First-principles data

Calculations on C on Si's site with added H near the interface of nitrided SiO2 on the polar faces of 4H-SiC (4H-SiC (0001) Si-face/SiO2 after nitridation, interface 1, 3.2 Å into the 4H-SiC) with HSE06 (remark: one site in one model; the passivant doesn't stay bonded at the defect; this method missed its lab check) yield an isotropic C-13 hyperfine coupling of the atom with the most spin (charge state 0) of 147.0 MHz.